Simulation summary

SrZnOSe (P6_3mc, no. 186) (temperature: 600, carriers: holes, doping: 19) was studied in r²SCAN, where its AMSET-calculated p-type mobility at 600 K along the axis with the second-highest mobility equals 7 cm²/Vs, its fraction of hole scattering due to polar phonons in the pure crystal at 600 K equals 96 %, its 1/τ_POP (holes, pure crystal, 600 K) equals 332.9 per ps, its hole mobility at p = 10¹⁹ cm⁻³ and 600 K (AMSET) equals 5 cm²/Vs, its σ (p = 10¹⁹ cm⁻³, 600 K, AMSET) equals 8 S/cm and its maximum p-type power factor along the best axis at 600 K from AMSET equals 4.3 μW/(cm K²). Cd3Te2Se (Cc) (temperature: 600, carriers: holes, doping: 19) was studied in r²SCAN, where its AMSET-calculated p-type mobility at 600 K along the axis with the second-highest mobility equals 14 cm²/Vs, its fraction of hole scattering due to polar phonons in the pure crystal at 600 K equals 93 %, its 1/τ_POP (holes, pure crystal, 600 K) equals 144.9 per ps, its hole mobility at p = 10¹⁹ cm⁻³ and 600 K (AMSET) equals 14 cm²/Vs, its σ (p = 10¹⁹ cm⁻³, 600 K, AMSET) equals 22 S/cm and its maximum p-type power factor along the best axis at 600 K from AMSET equals 10.1 μW/(cm K²).